Simulation summary

Experiment gives TlInSe2 (I4/mcm) a smallest direct gap of 1.36 eV (TlSe type, single crystal, forbidden direct transition fit, optical absorption). With LDA, we obtain for TlSe-type thallium indium diselenide a theoretical smallest direct gap of 0.209 eV.